First-principles data

An O atom (in C4H10AlO; bonded to C and Al, and to Hf of the surface) of reacted AlMe2(OiPr) (split into C4H10AlO (on Hf and O) and CH3 (on Hf)) on bare monoclinic HfO2(001) (coverage 0.95 per nm²) was studied in PBEsol ΔSCF on r2SCAN+rVV10 geometries (remark: its lab check passed, but had no case like this; the surface is metastable, as it has a lower form; other products may be lower), where its core-level O 1s binding energy (from the vacuum level of the adsorbate-free surface, calibrated to one measured line) equals 537.51 eV and its core-level O 1s binding-energy shift (relative to the substrate's own line) equals 1.33 eV.